Simulation summary

Task: estimate the WC result for the (100) facet of CaPd4Bi2 (P42/mnm, No. 136) (film thickness 8.0 Å) (remark: doubtful: it includes the strain energy of another functional's geometry).
Answer: surface energy 0.9 J/m2